Computed values

When Nb2CuC (R-3m, #166) is calculated with DFT-HSE06, the bulk modulus is 170 GPa.
We ran DFT-r2SCAN on LaPtZn (P-6m2) and found that its formation energy is -0.9 eV/atom.
We ran DFT-PBEsol on SrMg2O3 (Immm, #71) and found that its formation energy is -2.8 eV/atom.
We ran WC on ordered In0.75Ga0.25 (Pm-3m, #221) and found that its volume is 23 Å³/atom.
We ran HSE06+BSE on ScIn2AlN4 (I-4, #82) and found that its refractive index at 589 nm with excitons is 2.623.
When RbTaSCl4 (C2, #5) (under biaxial strain of +2% in the (010) plane, other dimensions fixed) is calculated with DFT-r2SCAN, the static dielectric constant is 7.
When MgTi2Ir3 (P4/mmm) is calculated with BEEF-vdW, the volume is 15 Å³/atom.
When TiRuCN (Pmm2, #25) is calculated with MACE-MPA-0 (machine-learned potential) (remark: without LO-TO splitting), the highest zone-center phonon is 475 cm-1.